DFT results

r2SCAN predicts that Cu4Cd2TiSnSe4Te4 (Amm2) has an energy of mixing from Cu2CdSnSe2Te2 and Cu2CdTiSe2Te2 in the Fmm2 structure of 1.888 meV/atom.